DFT results

formula & case & method & remark & result \\
\hline
bare α-Al2O3(0001) & surface O atom (bonded to 2 Al, and to Si of the adsorbate; 0.4 Å above the adsorbate-free surface's top heavy atom) beside reacted SiMe3(OH) (split into C2H7OSi (on Al and O) and CH3 (on Al)), coverage 0.73 per nm² & HSE06 ΔSCF on r2SCAN+rVV10 geometries & its lab check passed, but had no case like this; other products may be lower & O 1s core ionization energy (relative to the vacuum level of the surface with no adsorbate, calibrated using one experimental peak) 536.69 eV; O 1s chemical shift referenced to the substrate's own O 1s line 1.45 eV \\
hydroxylated α-cristobalite SiO2(101) (single silanols, 4.9 OH/nm²) & surface O atom (bonded to Si, and to Si of the adsorbate; 0.3 Å below the adsorbate-free surface's top heavy atom) beside the adsorbed product of the step O-Si(nPr)Cl2* + H → O-SiCl2* + C3H8 (earlier: Si(nPr)Cl3 binds at O-H and loses Cl as HCl), adsorption density 0.61 nm⁻² & r2SCAN ΔSCF on r2SCAN+rVV10 geometries & its lab check passed, but had no case like this; the product may have lower forms & O 1s core ionization energy (relative to the vacuum level of the surface with no adsorbate, calibrated using one experimental peak) 538.27 eV; O 1s chemical shift referenced to the substrate's own O 1s line 0.30 eV; O 1s core-level shift excluding final-state screening, relative to the same line of the substrate 0.53 eV; screening component of the substrate-referenced oxygen 1s binding-energy shift -0.23 eV \\
bare monoclinic HfO2(001) & surface O atom (bonded to H and 2 Hf; 0.2 Å above the adsorbate-free surface's top heavy atom) beside reacted H2O (split into OH (on Hf) and H (on O)), coverage 0.95 per nm² & HSE06 ΔSCF on r2SCAN+rVV10 geometries & its lab check passed, but had no case like this; the surface is metastable, as it has a lower form; other products may be lower & O 1s core ionization energy (relative to the vacuum level of the surface with no adsorbate, calibrated using one experimental peak) 537.74 eV; O 1s chemical shift referenced to the substrate's own O 1s line 1.70 eV \\